According to r2SCAN+rVV10, a shorted TiC/PbZr0.5Ti0.5O3/TiC ferroelectric capacitor (tetragonal P4mm film, all layers (001)-oriented) (17 cation planes thick, ending in (Zr,Ti)O2, ordered alloy, rock-salt TiC strained to fit the film, abrupt single-domain model, at the interface that the polarization points toward) (remark: not checked against measurements; the electrode is strained by up to 7.7%) has an areal density of contacts from the film's Zr to the electrode's Ti of 12.6 per nm², a shortest length of contacts from the film's Zr to the electrode's Ti of 3.13 Å and a mean length of contacts from the film's Zr to the electrode's Ti of 3.13 Å.